r²SCAN run on V9Te8 [#1], Nb substitutional on vanadium (Nb_V) (site 1 of 9), 1 in 18 finished: density of electronic states g(E) within roughly 0.4 eV on either side of the Fermi level = 0.603 states/eV per atom
r²SCAN run on Ca2CoNi3P4 [#115], neutral Ca-on-Co antisite (CaCo), 40-atom cell (remark: doubtful) finished: total magnetic moment per cell = 3.659 Bohr magnetons
GGA-PBEsol run on InGa2N2As [#156], neutral N vacancy (VN) (next to 4 Ga), 48-atom cell, from the pure elements (remark: doubtful) finished: formation energy = 0.8 eV
r²SCAN run on Fe3Te8 [#148], vanadium substitutional on Fe, 1 in 9 finished: density of electronic states g(E) within roughly 0.4 eV on either side of the Fermi level = 0.466 states/eV per atom, spin polarization P close to the Fermi level = -5.89 %, total magnetic moment per cell = 13.16 Bohr magnetons, largest on-site spin moment = 2.322 Bohr magnetons
r²SCAN run on Tl2GeF6 [#225], O substitutional on F (OF), 1 in 24 finished: mean distance between the dopant and the closest atom = 1.835 Å, volume change per atom = -2.405 %
r²SCAN run on NaNb3O8 [#72] finished: formation energy = -2.8 eV/atom
BEEF-vdW run on Sn5Ge2Si5 [#6], Bi substitutional on Sn (BiSn) (next to 1 Ge and 3 Sn), 1 in 10 (remark: doubtful: it includes the strain energy of another functional's geometry) finished: substitutional energy = 0.6 eV
BEEF-vdW run on ZnMoO4 [#13], Br substitutional on O (BrO) (2-fold site), 1 in 16 finished: total magnetic moment per cell = 1 Bohr magnetons, largest on-site spin moment = 0.777 Bohr magnetons
r²SCAN run on BaAuO2 [P63/mmc], F substituting for O, 1 in 16 finished: density of electronic states g(E) within roughly 0.4 eV on either side of the Fermi level = 1.055 states/eV per atom
r²SCAN run on NpOSe [P4/nmm] (remark: doubtful) finished: density of electronic states g(E) within roughly 0.4 eV on either side of the Fermi level = 0.778 states/eV per atom, spin polarization P close to the Fermi level = 96.22 %
DD-r²SCANH run on SrSnGeO5 [#15], neutral Sn vacancy (VSn), 32-atom cell (remark: doubtful) finished: calculated largest E_g near the Fermi energy = 2.816 eV
GGA-PBEsol run on Fe2Ni [#62] finished: formation energy = 0.0 eV/atom
TM run on AgAl [Pmmn], (001) surface, 18.9 Å film finished: workfunction = 4.1 eV
WC run on RbCN4HO [#2], P substitutional on C (PC), 1 in 6 finished: total magnetic moment per cell = 1 Bohr magnetons, largest on-site spin moment = 0.124 Bohr magnetons
GGA-PBEsol run on IrCo4 [#139], (101) slab, 7.6 Å film finished: net magnetic moment μ = 1.4 μB/atom
GGA-PBEsol run on LaCo2B2 [#139], neutral Co vacancy (VCo), 25-atom cell finished: density of electronic states g(E) within roughly 0.4 eV on either side of the Fermi level = 0.517 states/eV per atom